Formula, Space group, Case, Functional, Density of states within about 0.4 eV of the Fermi level [states/eV per atom]
ordered GeTe0.25S0.75Se, -, two-dimensional structure, r2SCAN meta-GGA, 0.223
Zr3Ti2VC6, C2/m, -, GGA-PBE, 0.265